Calculated properties

Mg2NiAl3 (space group P63/mmc) by r²SCAN -> electronic density of states at the Fermi level N(EF) 0.29 per eV per atom
La₆SSb₂Se₃ (space group C2/m) by r2SCAN+rVV10 -> electronic density of states at the Fermi level N(EF) 0.42 per eV per atom
Cu₂Mg₄Y (space group P4₂/mnm) by r²SCAN -> electronic density of states at the Fermi level N(EF) 0.55 per eV per atom
Pd₆SnTe₂ (space group I4mm) by r²SCAN -> electronic density of states at the Fermi level N(EF) 0.40 per eV per atom